crystal & symmetry & case & theory & remark & surface energy [J/m2] & measured \\
\hline
ZrTi2C3 (zirconium titanium carbide) & P-3m1, #164 & (10-10) surface, 8.2 Å slab & CHGNet 0.3.0 (machine-learned potential) & - & 2.79 & - \\
O2 Si1(100) surface & Pna2_1, #33 & 5.1 Å slab & non-SCC DFTB (tight binding) & - & 0.92 & O2 Si1 (amorphous): mean surface energy 0.27 J/m² (surface enthalpy) \\
RuCuAl4 & R-3m & (11-20) surface, 4.1 Å film & PBEsol & - & 1.53 & - \\
HfZrN2 (hafnium zirconium nitride) & C2/m, #12 & (010) surface, 6.5 Å slab & revPBE & doubtful: it includes the strain energy of another functional's geometry & 2.65 & - \\
half-Heusler TiPtGe & F-43m & (110) surface, 10.5 Å film & r2SCAN & - & 2.13 & - \\
Ca2Sn & Pnma & (001) surface, 9.6 Å film & PBE & - & 0.93 & - \\
Ti4CN & I-4m2 & (100) surface, 6.2 Å film & PBEsol & - & 2.06 & - \\
ferroelectric orthorhombic HfO2(100) surface & - & 5.2 Å slab & LDA & doubtful: it includes the strain energy of another functional's geometry & 1.78 & - \\